Simulation summary

At the r2SCAN+rVV10 level, Li4Sr3V2N6 [C2/m] shows a net magnetic moment μ of 0.00 μB per atom.
According to r²SCAN, Ni3TeO6-type Mn2ScSbO6 has a ρ of 5.36 g/cm3, an energy above the convex hull of competing phases of 55 meV per atom and a cohesive energy of the solid of 5.32 eV/atom.
According to r2SCAN+U, Rb2CrO3 [Cmcm] has a net magnetic moment μ of 0.00 μB per atom.
At the a search for the first reaction (r2SCAN), in part estimated by learned potentials level, europium(II) phosphate [R-3m] (species: O2) shows a −ΔE_rxn for O2 uptake of 6.82 eV per molecule and a first-step O2 uptake by mass of 1.6 %.
At the r2SCAN+U level, CdMn2O3 (cadmium manganese oxide) [Cc] shows a ρ of 5.24 g/cm3 and an energy above the convex hull of competing phases of 38 meV per atom.
According to r²SCAN, Ba2Fe2OTe2F2 [I4/mmm] has a ρ of 6.00 g/cm3, an energy above the convex hull of competing phases of 91 meV per atom and a cohesive energy of the solid of 4.63 eV/atom.
At the r²SCAN level, Ce4Rh12Si [Im-3m] shows an enthalpy of formation of -0.75 eV/atom.
At the r²SCAN level, intermetallic Ta5Ga3 [I4/mcm] shows a bulk modulus of 195 GPa.
At the r²SCAN level, PdAuSb4 (palladium gold antimonide) [Amm2] shows a ρ of 8.64 g/cm3, an energy above the convex hull of competing phases of 102 meV per atom, a cohesive energy of the solid of 3.06 eV/atom and an electronic density of states at the Fermi level N(E_F) of 0.43 per eV per atom.
At the r²SCAN level, TiCr2H6 (titanium chromium hydride) [Immm] shows a largest atom-resolved magnetic moment of 2.31 μB, a saturation magnetisation μ_0M_s of 0.99 T, an absolute value of the spin polarization at E_F of 7 % and a FM stabilisation energy against the most favourable competing order of 30 meV per magnetic atom.
According to r²SCAN, Lu2NbO5(OH) [P-1] (spin-paired calculation) has a ρ of 7.60 g/cm3 and a cohesive energy of the solid of 6.56 eV/atom.
According to r2SCAN+D4, P2BrCl7 [P2_1] has a ρ of 2.26 g/cm3.
According to r2SCAN+D4, SbSe2Br7 [P-1] has a net magnetic moment μ of 0.00 μB per atom.
At the PBE level, Cu2CrO4 (copper chromium oxide) [I4_1/amd] shows a theoretical min. direct gap of 0.56 eV.
According to optB86b-vdW, CsAgCl2 (cesium silver chloride) [Cmcm] has an enthalpy of formation of -1.40 eV/atom.
At the r2SCAN+U level, La2Ti3O9 (lanthanum titanium oxide) [P4/mmm] shows an enthalpy of formation of -3.56 eV/atom.